Calculated properties

* thermal ALD of Ir on Ir(211) from Ir(EtCp)(cod), then HCOOH, doses: 10 Pa for 2 s then 100 Pa for 10 s, with 5 s purges, cod: 1,5-cyclooctadiene: a mean-field microkinetic model on rev-vdW-DF2 (worse than guessing on published processes) (remark: this model missed its lab check; every site acts as a step edge in the model; the precursor already loosens a ligand as it lands; the model has no sink for the precursor's carbon, so any that stays limits growth; self-limited growth, with solid C favoured) net Ir growth per cycle (400 °C) 1.0 atoms/nm²